First-principles data

* 3C-carborundum (No. 216), molybdenum substituting for silicon, 3C polytype, charge +1, spin 1/2, about D2d symmetry, nucleus: Si with 4 C at 1.88 to 1.89 Å, 5.34 Å from the atom with the most spin, mean of 8 alike: HSE (remark: the isotropic part lacks core polarization) ²⁹Si isotropic hyperfine coupling constant -1.32 MHz, A_dip(²⁹Si) (A∥ = A_iso + 2A_dip) -0.11 MHz